Calculated properties

Co4FeMn3B4 (Amm2); PBE (remark: doubtful: it includes the strain energy of another functional's geometry); ΔE_mix vs. Fmmm FeCoB and Fmmm MnCoB: -4.290 meV per atom